First-principles data

orthorhombic intermetallic LiPdPb (No. 63)
functional: r²SCAN
atomic volume: 18.3 Å^3/atom

trigonal LiAgCrF6 (lithium silver chromium fluoride) (No. 149)
functional: HSE06
calculated E_gap: 2.12 eV

triclinic N2S3As2F12 (No. 1)
functional: r2SCAN+D4
formation enthalpy: -1.61 eV atom⁻¹

orthorhombic U4BeSi3 (uranium beryllium silicide) (No. 59)
functional: r²SCAN
volumetric mass density: 12.21 g/cm³
cohesion energy: 5.24 eV atom⁻¹
electronic DOS g(EF): 0.80 per eV per atom

B2 thallium monobromide
functional: AFQMC on cohesion (against r2SCAN+rVV10)
auxiliary-field quantum Monte Carlo correction to the cohesive energy: -0.03 eV atom⁻¹

Ca(HSO4)2·H2O (P2/c)
functional: r2SCAN+rVV10
formation enthalpy: -1.65 eV atom⁻¹

Bi2O3 (Cmc21)
functional: PBE
formation enthalpy: -1.09 eV atom⁻¹
experimental value: Bi2O3 (P21/c): formation enthalpy -578 kJ/mol (298 K)

ScMn6Ga2Ge4 (P6/mmm)
functional: r²SCAN
atomic volume: 14.4 Å^3/atom

orthorhombic RbK2FeO4 (rubidium potassium iron oxide) (No. 42)
functional: r²SCAN
atomic volume: 18.0 Å^3/atom

Hg2NiPdS4 (C2/c)
functional: r2SCAN+rVV10
atomic volume: 20.1 Å^3/atom

rhombohedral RbZn4Sb3 (rubidium zinc antimonide) (No. 166)
functional: PBE
formation enthalpy: -0.14 eV atom⁻¹

antiperovskite InCo3N
functional: PBE
magnetization M: 0.58 μB/atom

cubic LiFeAlH6 (lithium iron aluminum hydride) (No. 216)
functional: r²SCAN
formation enthalpy: -0.18 eV atom⁻¹

monoclinic SbPO4 (antimony orthophosphate) (No. 11)
functional: r2SCAN+U
calculated E_gap: 4.68 eV

rhombohedral Mn3WO6 (manganese tungsten oxide) (No. 146)
functional: r2SCAN+U+rVV10
calculated E_gap: 2.09 eV

delafossite-type copper tantalum nitride, treated as non-magnetic
functional: r²SCAN
formation enthalpy: -0.70 eV atom⁻¹